Computed values

formula, symmetry, method, result
half-Heusler LuNiSb, F-43m, HSE, calculated bandgap 0.3 eV
Sr2N2S, C2/c, r²SCAN, ratio of bulk modulus to shear modulus 1.69; vl 5.08 km/s; transverse acoustic velocity 2.92 km/s; average elastic wave velocity vm 3.25 km/s; Debye temperature (ΘD) 353 K; minimum lattice thermal conductivity κ_min 0.81 W/(m·K)
La2Ir4AsP3, P-4m2, r²SCAN, optical absorption per unit volume of a small spherical particle in water between 400 and 700 nm 13 μm²/μm³; optical absorption per unit volume of a small spherical particle in water between 700 and 1350 nm 6.1 μm²/μm³
Co3RuIr4, P4/mmm, r²SCAN, site-projected magnetic moment of Ru -0.21 μ_B
Li2TlBiCl6, R-3, r²SCAN+rVV10, mh (∥ ab) 0.92 m₀; hole effective mass along the c axis 0.76 m₀
ZrCuZn, P63/mmc, r²SCAN, interband ε2 at 0.5 eV 43; interband ε2 at 0.75 eV 35; interband ε2 at 1 eV 34; interband ε2 at 1.25 eV 35; interband ε2 at 1.5 eV 35; interband ε2 at 2 eV 34
CaZn2(AsO4)2·4H2O, Pc, r²SCAN, electron DOS mass mde 0.50 m₀; effective conduction band density of states (300 K) 9e+18 cm^-3; energy separation to the next conduction band 1.23 eV; hole mass 26 m₀; hole density-of-states effective mass 13 m₀; Nv at room temperature 1.1e+21 cm^-3
BaAgZnGe2, I-4m2, r²SCAN, interband ε2 at 3 eV 16; interband ε2 at 5 eV 6.7
BaYCuTe2Se, Cmcm, r²SCAN+rVV10, Bader partial charge averaged over Ba sites 1.41 e; Bader partial charge averaged over Y sites 1.88 e; Bader partial charge averaged over Cu sites 0.23 e; Bader partial charge averaged over Te sites -1.16 e; Bader partial charge averaged over Se sites -1.22 e
IrGa3, P42/mnm, r²SCAN, nearest-neighbour bond length d(Ir–Ga) 2.45 Å
MnNiPt6, P4/mmm, r²SCAN, d ln M/d ln V 0.96; bulk modulus −V(∂P/∂V) 228 GPa
Ti4VRh3, I4/mmm, r²SCAN, CIE L* 85; color coordinate a* -2; b* coordinate in CIELAB colour space 12; CIELAB chroma C* 12